DFT results

- Fe1 Pd4 (space group I4/m, No. 87): DFT-r2SCAN shear modulus 54 GPa, Young's modulus 147 GPa
- B1 Pt3 Y1 (space group P4mm, No. 99): DFT-r2SCAN shear modulus 63 GPa, Young's modulus 170 GPa